Calculated properties

crystal	case	theory	remark	result
gas-phase reaction GaMe2(iPr-amd) → GaMe2 + iPr-amd	iPr-amd: N,N'-diisopropylacetamidinato	r2SCAN-D4//PBE0-D3(BJ)	not checked against measurements	bond strength as the dissociation enthalpy at T = 298 K 394.2 kJ/mol
the gas-phase reaction WBr4 → WBr3 + Br	-	r2SCAN-D4//PBE0-D3(BJ)	-	bond strength as the dissociation enthalpy at T = 298 K 330.3 kJ/mol
gas-phase reaction Y(iBu)Cl2 → YCl2 + iBu	-	r2SCAN-D4//PBE0-D3(BJ)	not checked against measurements	bond strength as the dissociation enthalpy at T = 298 K 266.0 kJ/mol
the gas-phase reaction ReCp(CO)2(thf) → ReCp(CO)(thf) + CO	thf: tetrahydrofuran	ωB97M-V//PBE0-D3(BJ)	not checked against measurements	bond strength as the dissociation enthalpy at T = 298 K 241.8 kJ/mol; reaction free energy at 298 K and 1 bar 195 kJ/mol; reaction free energy at 500 K and 1 bar 162 kJ/mol; reaction free energy at 700 K and 1 bar 129 kJ/mol
gas-phase reaction GaH2(hmds) → GaH2 + hmds	hmds: bis(trimethylsilyl)amido	r2SCAN-D4//PBE0-D3(BJ)	not checked against measurements	bond strength as the dissociation enthalpy at T = 298 K 377.8 kJ/mol
the gas-phase reaction AlBr3(thf) → AlBr3 + THF	thf: tetrahydrofuran	r2SCAN-D4//PBE0-D3(BJ)	this method missed its lab check	bond strength as the dissociation enthalpy at T = 298 K 146.1 kJ/mol
gas-phase reaction Cr(PF3)3 → Cr(PF3)2 + PF3	-	CCSD(T)//PBE0-D3(BJ)	a ground state's spin is unsure; a large T1 diagnostic	bond strength as the dissociation enthalpy at T = 298 K 108.5 kJ/mol
gas-phase reaction Sn(EtCp)2 → Sn(EtCp) + EtCp	-	PBE0-D3(BJ)	not checked against measurements	bond strength as the dissociation enthalpy at T = 298 K 257.7 kJ/mol; entropy of reaction, ΔS_rxn (T = 298 K, P = 1 bar) 205 J/(mol K)
gas-phase reaction TaCl4(NMe2) → TaCl3(NMe2) + Cl	-	ωB97M-V//PBE0-D3(BJ)	-	bond strength as the dissociation enthalpy at T = 298 K 359.4 kJ/mol; reaction free energy at 298 K and 1 bar 318 kJ/mol; reaction free energy at 500 K and 1 bar 290 kJ/mol; reaction free energy at 700 K and 1 bar 263 kJ/mol
gas-phase reaction InMe2(OtBu) → InMe2 + OtBu	-	ωB97M-V//PBE0-D3(BJ)	not checked against measurements	bond strength as the dissociation enthalpy at T = 298 K 339.0 kJ/mol; reaction free energy at 298 K and 1 bar 285 kJ/mol; reaction free energy at 500 K and 1 bar 245 kJ/mol; reaction free energy at 700 K and 1 bar 206 kJ/mol
gas-phase reaction ZnCl(OMe) → Zn(OMe) + Cl	-	ωB97M-V//PBE0-D3(BJ)	-	bond strength as the dissociation enthalpy at T = 298 K 437.4 kJ/mol; reaction free energy at 298 K and 1 bar 398 kJ/mol; reaction free energy at 500 K and 1 bar 371 kJ/mol; reaction free energy at 700 K and 1 bar 343 kJ/mol
gas-phase reaction RhI2 → RhI + I	-	ωB97M-V//PBE0-D3(BJ) in PySCF	not checked against measurements; a ground state's spin is unsure; spin-orbit coupling is treated only roughly	bond strength as the dissociation enthalpy at T = 298 K 159.1 kJ/mol
gas-phase reaction SiMe3(NHSiMe3) → SiMe2(NHSiMe3) + Me	-	ωB97M-V//PBE0-D3(BJ)	-	bond strength as the dissociation enthalpy at T = 298 K 394.5 kJ/mol; reaction free energy at 298 K and 1 bar 344 kJ/mol; reaction free energy at 500 K and 1 bar 309 kJ/mol; reaction free energy at 700 K and 1 bar 275 kJ/mol
gas-phase reaction GeMe3(NSi2H6) → GeMe3 + NSi2H6	NSi2H6: disilylamido	PBE0-D3(BJ)	not checked against measurements	bond strength as the dissociation enthalpy at T = 298 K 394.1 kJ/mol; entropy of reaction, ΔS_rxn (T = 298 K, P = 1 bar) 195 J/(mol K)
gas-phase reaction Ta(NEt)H3 → Ta(NEt)H2 + H	-	ωB97M-V//PBE0-D3(BJ)	not checked against measurements	bond strength as the dissociation enthalpy at T = 298 K 335.9 kJ/mol; reaction free energy at 298 K and 1 bar 301 kJ/mol; reaction free energy at 500 K and 1 bar 276 kJ/mol; reaction free energy at 700 K and 1 bar 252 kJ/mol
gas-phase reaction TeMe(vinyl) → TeMe + vinyl	-	ωB97M-V//PBE0-D3(BJ)	not checked against measurements; spin-orbit coupling is treated only roughly	bond strength as the dissociation enthalpy at T = 298 K 254.4 kJ/mol; reaction free energy at 298 K and 1 bar 205 kJ/mol; reaction free energy at 500 K and 1 bar 172 kJ/mol; reaction free energy at 700 K and 1 bar 138 kJ/mol
gas-phase reaction SH2 → SH + H	-	PBE0-D3(BJ)	not checked against measurements	bond strength as the dissociation enthalpy at T = 298 K 370.6 kJ/mol; entropy of reaction, ΔS_rxn (T = 298 K, P = 1 bar) 104 J/(mol K)
the gas-phase reaction TiCl3I → TiCl2I + Cl	-	ωB97M-V//PBE0-D3(BJ)	unsure, as CCSD(T) disagrees	bond strength as the dissociation enthalpy at T = 298 K 350.7 kJ/mol; reaction free energy at 298 K and 1 bar 307 kJ/mol; reaction free energy at 500 K and 1 bar 278 kJ/mol; reaction free energy at 700 K and 1 bar 249 kJ/mol
gas-phase reaction Mg(CF3)Cl → MgCl + CF3	-	ωB97M(2)//PBE0-D3(BJ)	not checked against measurements	bond strength as the dissociation enthalpy at T = 298 K 261.6 kJ/mol
the gas-phase reaction BCl2(O2CH) → BCl2 + O2CH	-	r2SCAN-D4//PBE0-D3(BJ)	not checked against measurements	bond strength as the dissociation enthalpy at T = 298 K 484.9 kJ/mol
gas-phase reaction CoCl(CO)4 → CoCl(CO)3 + CO	-	CCSD(T)//PBE0-D3(BJ)	a ground state's spin is unsure; a large T1 diagnostic	bond strength as the dissociation enthalpy at T = 298 K 53.0 kJ/mol
the gas-phase reaction Si(nPr)(NMe2)3 → Si(NMe2)3 + nPr	-	r2SCAN-D4//PBE0-D3(BJ)	-	bond strength as the dissociation enthalpy at T = 298 K 333.1 kJ/mol
gas-phase reaction InH2F → InHF + H	-	PBE0-D3(BJ)	not checked against measurements	bond strength as the dissociation enthalpy at T = 298 K 277.2 kJ/mol; entropy of reaction, ΔS_rxn (T = 298 K, P = 1 bar) 119 J/(mol K)
the gas-phase reaction Ti(MeCp)(NH2)3 → Ti(MeCp)(NH2)2 + NH2	-	CCSD(T)//PBE0-D3(BJ)	not checked against measurements	bond strength as the dissociation enthalpy at T = 298 K 323.9 kJ/mol
gas-phase reaction GeBr → Ge + Br	-	PBE0-D3(BJ)	-	bond strength as the dissociation enthalpy at T = 298 K 339.2 kJ/mol; entropy of reaction, ΔS_rxn (T = 298 K, P = 1 bar) 86 J/(mol K)
the gas-phase reaction SiMe3(NCO) → SiMe3 + NCO	-	ωB97M-V//PBE0-D3(BJ)	not checked against measurements	bond strength as the dissociation enthalpy at T = 298 K 525.6 kJ/mol; reaction free energy at 298 K and 1 bar 478 kJ/mol; reaction free energy at 500 K and 1 bar 444 kJ/mol; reaction free energy at 700 K and 1 bar 410 kJ/mol
the gas-phase reaction TiF3(OH) → TiF2(OH) + F	-	CCSD(T)//PBE0-D3(BJ)	-	bond strength as the dissociation enthalpy at T = 298 K 553.3 kJ/mol
gas-phase reaction CoCp(CO)2 → CoCp(CO) + CO	-	ωB97M(2)//PBE0-D3(BJ)	this method missed its lab check; far from the other functionals	bond strength as the dissociation enthalpy at T = 298 K 299.4 kJ/mol
the gas-phase reaction TaO(OEt)3 → TaO(OEt)2 + OEt	-	ωB97M(2)//PBE0-D3(BJ)	not checked against measurements	bond strength as the dissociation enthalpy at T = 298 K 478.7 kJ/mol
the gas-phase reaction LaCp3(NMe3) → LaCp3 + NMe3	-	PBE0-D3(BJ)	not checked against measurements	bond strength as the dissociation enthalpy at T = 298 K 71.2 kJ/mol; entropy of reaction, ΔS_rxn (T = 298 K, P = 1 bar) 172 J/(mol K)
gas-phase reaction NbF4(NEtMe) → NbF4 + NEtMe	-	CCSD(T)//PBE0-D3(BJ)	not checked against measurements	bond strength as the dissociation enthalpy at T = 298 K 311.1 kJ/mol
gas-phase reaction ZnEt2(NHMe2) → ZnEt2 + HNMe2	-	PBE0-D3(BJ)	not checked against measurements	bond strength as the dissociation enthalpy at T = 298 K 41.4 kJ/mol; entropy of reaction, ΔS_rxn (T = 298 K, P = 1 bar) 161 J/(mol K)